* Nb1 O6 Pb2 Sc1 (Amm2, #38), (001)-plane biaxial strain: -1%: r2SCAN (remark: doubtful) electron effective mass 1.01 electron masses
* As1 Br1 Ca1 Sr1 (P4/mmm, #123): PBE bulk modulus 36 GPa
* PbGe3 (P3m1): SevenNet-l3i5 (machine-learned potential) formation energy 0.15 eV per atom
* O6 Pb1 Sr1 Ti2 (Pmm2, #25), (010)-plane biaxial strain: -1.5%: CHGNet 0.3.0 (machine-learned potential) energy relative to the unstrained cell 2.598 meV/atom, mean in-plane stress, positive in tension -2.148 GPa